First-principles data

compound, system, functional, remark, result
Cl-covered Si(111), "reaction SiH2(g) + Cl* → SiH2Cl* (insertion in a surface bond) at a surface Si atom, 1.15 nm² supercell", rev-vdW-DF2//r²SCAN+rVV10, not checked against measurements; other bonds change too; the saddle covers only part of the step; the saddle may be that of another motion, "reaction barrier starting from an intermediate, E_act 2.06 eV"
"β-Si3N4(0001) with 6.0 OH and 6.0 NH per nm², carrying the product of O-H* + Ru(tmm)(CO)3 → O-Ru(CO)3(tmm·H)*", "reaction Ru(CO)3(tmm·H)* + H2 → RuH(CO)3(tmm·H)* + H* (with that H on an atom that held the fragment), 1.50 nm² cell", HSE06-D3(BJ)//r²SCAN+rVV10, not checked against measurements; the slab has a lower form, activation energy from the adsorbed state 0.82 eV; apparent barrier (transition state vs. separated reactants) 0.73 eV; E(adsorbed products) − E(separated reactants) -0.04 eV
amorphous HfO2 with 6.7 OH per nm², "reaction triazole → C2H2N3* + H* (by N-H scission; triazole = 1,2,4-triazole), 1.19 nm² cell", ωB97M-V//r²SCAN+rVV10, r2SCAN+rVV10 missed its lab check on barriers; one patch of a glass that a learned potential made, activation energy from the adsorbed state 0.51 eV; apparent barrier (transition state vs. separated reactants) -1.08 eV
(101)-oriented SiO2 in the alpha-cristobalite phase with 4.9 surface F atoms per nm², "etch step (*O)SiF3 + CHF3(g) → *OCHF2 + SiF4(g) (CHF3 breaking the last Si-O back bond; once the site has reacted with 2 HF), cell area 1.63 nm²", rev-vdW-DF2//r²SCAN+rVV10, r2SCAN+rVV10 missed its lab check on barriers, "activation barrier relative to the adsorbed reactants 2.42 eV; E(TS) − E(separated reactants) 2.26 eV; energy barrier for the back reaction from the adsorbed product complex 2.49 eV; effective barrier (largest energy rise from an earlier to a later state along the pathway, including desorption) 2.42 eV"
"Si0.5Ge0.5(100)-(2×1), with one H on each dimer atom", "reaction Si-H* + ZrCl4 → Si-ZrCl3* + HCl (ligand exchange on a hydrogen-ended surface), 1.22 nm² cell", RPBE//r²SCAN+rVV10, not checked against measurements; one random arrangement of the alloy, "activation barrier relative to the adsorbed state 1.65 eV; apparent activation energy (TS relative to the separated reactants) 2.13 eV; reverse barrier height with respect to the products in their adsorbed state 0.21 eV; overall reaction barrier, maximum energy rise from any state to a subsequent state, including product desorption 2.13 eV"
amorphous Al2O3 with 7.2 OH per nm², "reaction B2H6 → B2H6* (in which its B-H bond parts), 1.11 nm² cell", ωB97M-V//r²SCAN+rVV10, r2SCAN+rVV10 missed its lab check on barriers; includes a surface proton's move; one patch of a glass that a learned potential made; the slab has a lower form, activation energy from the adsorbed state 0.54 eV